Computed values

We ran PET-OMAD-S (machine-learned potential) on TiMo (C2/m, No. 12) and found that its shear modulus (Hill average) is 48.62 GPa, its Young's modulus (Hill average) is 132.8 GPa, its Poisson's ratio (Hill average) is 0.366, its longitudinal speed of sound in a polycrystal is 5.457 km/s, its transverse speed of sound in a polycrystal is 2.510 km/s and its elastic Debye temperature is 337.9 K. When CaLaYCu6 (P6/mmm) is calculated with PET-OMat-S (machine-learned potential), the shear modulus (Hill average) is 19.12 GPa, the Young's modulus (Hill average) is 52.18 GPa, the elastic constant C11 is 106.4 GPa, the elastic constant C12 is 75.50 GPa, the elastic constant C13 is 44.68 GPa and the elastic constant C33 is 68.51 GPa. When CaAg$_2$PbSSe$_3$ (P1, No. 1) is calculated with MACE-MPA-0 (machine-learned potential), the shear modulus (Hill average) is 10.69 GPa, the Young's modulus (Hill average) is 29.07 GPa, the Poisson's ratio (Hill average) is 0.360, the longitudinal speed of sound in a polycrystal is 2.920 km/s, the transverse speed of sound in a polycrystal is 1.366 km/s and the elastic Debye temperature is 153.5 K. We ran EAM (force field) on Co2AgPd (P21/m) and found that its shear modulus (Hill average) is 50.70 GPa, its Young's modulus (Hill average) is 138.0 GPa, its Poisson's ratio (Hill average) is 0.361, its longitudinal speed of sound in a polycrystal is 4.806 km/s, its transverse speed of sound in a polycrystal is 2.243 km/s and its elastic Debye temperature is 314.4 K. When CN (Pnnm) is calculated with WC, the shear modulus (Hill average) is 326.4 GPa, the Young's modulus (Hill average) is 745.3 GPa, the Poisson's ratio (Hill average) is 0.142, the longitudinal speed of sound in a polycrystal is 15.05 km/s and the transverse speed of sound in a polycrystal is 9.726 km/s. When Ti$_3$MoCu$_2$ (P$\bar{3}$m1, No. 164) is calculated with EAM (force field), the shear modulus (Hill average) is 42.70 GPa, the Young's modulus (Hill average) is 113.7 GPa, the elastic constant C11 is 192.0 GPa, the elastic constant C12 is 85.26 GPa, the elastic constant C13 is 60.04 GPa and the elastic constant C33 is 220.0 GPa. We ran SevenNet-l3i5 (machine-learned potential) on AgIn$_3$P$_2$Te$_2$ (P$\bar{4}$m2, No. 115) and found that its shear modulus (Hill average) is 18.61 GPa, its Young's modulus (Hill average) is 48.81 GPa, its elastic constant C11 is 70.86 GPa, its elastic constant C12 is 24.02 GPa, its elastic constant C13 is 33.10 GPa and its elastic constant C33 is 66.04 GPa. We ran PET-OMat-S (machine-learned potential) on ZrMo$_3$V$_2$N$_6$ (P3m1, No. 156) and found that its shear modulus (Hill average) is 199.9 GPa, its Young's modulus (Hill average) is 491.7 GPa, its elastic constant C11 is 493.6 GPa, its elastic constant C12 is 151.1 GPa, its elastic constant C13 is 199.9 GPa and its elastic constant C33 is 684.4 GPa. When TiTaAl (P63/mmc) is calculated with EAM (force field), the shear modulus (Hill average) is 26.52 GPa, the Young's modulus (Hill average) is 73.80 GPa, the elastic constant C11 is 157.9 GPa, the elastic constant C12 is 94.28 GPa, the elastic constant C13 is 70.58 GPa and the elastic constant C33 is 236.7 GPa. We ran MACE-MPA-0 (machine-learned potential) on Ti$_9$Hg$_3$CN$_2$ (P$\bar{3}$m1, No. 164) and found that its shear modulus (Hill average) is 67.05 GPa, its Young's modulus (Hill average) is 169.9 GPa, its elastic constant C11 is 212.5 GPa, its elastic constant C12 is 77.05 GPa, its elastic constant C13 is 74.73 GPa and its elastic constant C33 is 217.1 GPa. We ran SevenNet-0 (machine-learned potential) on CaMgCo$_4$ (F$\bar{4}$3m, No. 216) and found that its shear modulus (Hill average) is 26.77 GPa, its Young's modulus (Hill average) is 73.64 GPa, its elastic constant C11 is 126.1 GPa, its elastic constant C12 is 84.87 GPa, its elastic constant C44 is 31.87 GPa and its Poisson's ratio (Hill average) is 0.376. We ran SevenNet-0 (machine-learned potential) on Fe$_2$PdNi$_5$ (Pmmm, No. 47) and found that its shear modulus (Hill average) is 52.73 GPa, its Young's modulus (Hill average) is 143.0 GPa, its Poisson's ratio (Hill average) is 0.356, its longitudinal speed of sound in a polycrystal is 5.078 km/s, its transverse speed of sound in a polycrystal is 2.401 km/s and its elastic Debye temperature is 355.2 K. We ran vdW-DF2 on BaIn$_2$O$_4$ (R$\bar{3}$m, No. 166) and found that its shear modulus (Hill average) is 25.85 GPa, its Young's modulus (Hill average) is 69.75 GPa, its elastic constant C11 is 90.76 GPa, its elastic constant C12 is 56.30 GPa and its elastic constant C13 is 69.03 GPa. We ran LDA on potassium hydrogen difluoride (KHF$_2$) (R$\bar{3}$m, No. 166) and found that its shear modulus (Hill average) is 4.13 GPa, its Young's modulus (Hill average) is 11.90 GPa, its Poisson's ratio (Hill average) is 0.442, its longitudinal speed of sound in a polycrystal is 4.360 km/s and its transverse speed of sound in a polycrystal is 1.408 km/s. We ran PET-OMat-S (machine-learned potential) on Zr$_5$Rh$_4$Co (P4/mmm, No. 123) and found that its shear modulus (Hill average) is 23.19 GPa, its Young's modulus (Hill average) is 66.28 GPa, its elastic constant C11 is 164.0 GPa, its elastic constant C12 is 152.0 GPa, its elastic constant C13 is 141.2 GPa and its elastic constant C33 is 208.3 GPa. We ran PET-OMat-S+D3(BJ) (machine-learned potential) on ordered BaLi$_2$SnSe$_{0.5}$S$_{2.5}$Te (Cm, No. 8) and found that its shear modulus (Hill average) is 16.16 GPa, its Young's modulus (Hill average) is 41.76 GPa, its Poisson's ratio (Hill average) is 0.292, its longitudinal speed of sound in a polycrystal is 3.634 km/s, its transverse speed of sound in a polycrystal is 1.970 km/s and its elastic Debye temperature is 221.6 K. We ran r2SCAN on Ni$_2$AuCuIn$_8$ (P422, No. 89) (remark: doubtful) and found that its shear modulus (Hill average) is 12.49 GPa, its Young's modulus (Hill average) is 35.70 GPa, its elastic constant C44 is 2.30 GPa and its Poisson's ratio (Hill average) is 0.429. We ran MACE-MPA-0 (machine-learned potential) on Ag$_4$CuAl$_5$ (P4/mmm, No. 123) and found that its shear modulus (Hill average) is 17.14 GPa, its Young's modulus (Hill average) is 48.17 GPa, its elastic constant C11 is 119.9 GPa, its elastic constant C12 is 68.66 GPa, its elastic constant C13 is 72.48 GPa and its elastic constant C33 is 100.4 GPa. We ran PBEsol on Al$_2$SSe$_2$ (Cc, No. 9) (on the lattice of Ga2SSe2) and found that its shear modulus (Hill average) is 22.19 GPa, its Young's modulus (Hill average) is 54.28 GPa, its Poisson's ratio (Hill average) is 0.223, its longitudinal speed of sound in a polycrystal is 4.255 km/s and its transverse speed of sound in a polycrystal is 2.539 km/s. We ran MACE-MPA-0 (machine-learned potential) on Ir$_2$CoAl$_4$ (P4/mmm, No. 123) and found that its shear modulus (Hill average) is 81.21 GPa, its Young's modulus (Hill average) is 210.9 GPa, its elastic constant C11 is 308.3 GPa, its elastic constant C12 is 89.57 GPa, its elastic constant C13 is 124.5 GPa and its elastic constant C33 is 275.1 GPa. We ran PET-OMat-S (machine-learned potential) on GaAlPSb (Pmc21) (on the lattice of GaAlAsSb) and found that its shear modulus (Hill average) is 33.30 GPa, its Young's modulus (Hill average) is 79.48 GPa, its Poisson's ratio (Hill average) is 0.193, its longitudinal speed of sound in a polycrystal is 4.763 km/s, its transverse speed of sound in a polycrystal is 2.937 km/s and its elastic Debye temperature is 322.3 K. When 1T-hafnium disulphide is calculated with rev-vdW-DF2, the shear modulus (Hill average) is 27.59 GPa, the Young's modulus (Hill average) is 66.93 GPa, the elastic constant C11 is 144.9 GPa, the elastic constant C12 is 27.07 GPa and the elastic constant C13 is 8.55 GPa. We ran r2SCAN on Al6N5As (R3) and found that its shear modulus (Hill average) is 99.62 GPa, its Young's modulus (Hill average) is 249.8 GPa, its elastic constant C11 is 322.1 GPa, its elastic constant C12 is 116.7 GPa and its elastic constant C13 is 84.74 GPa. When PbRuO3 (P21/m) is calculated with MACE-MPA-0 (machine-learned potential) (remark: doubtful: it relaxed to a cell whose proportions differ from the given one's by over 8%), the shear modulus (Hill average) is 21.16 GPa, the Young's modulus (Hill average) is 58.07 GPa, the Poisson's ratio (Hill average) is 0.372, the longitudinal speed of sound in a polycrystal is 3.488 km/s, the transverse speed of sound in a polycrystal is 1.574 km/s and the elastic Debye temperature is 220.0 K.